Calculations on an O atom (bonded to 1 In, 1 Ga and 1 Zn at 1.83 to 2.04 Å) in low-density amorphous InGaZnO4 (4.75 g/cm³) (quenched sample no. 2, free of defects) with HSE06 on r²SCAN geometries (remark: such values missed their lab check; a learned potential made the glass) yield a quadrupole coupling C_Q of ¹⁷O of 5.49 MHz.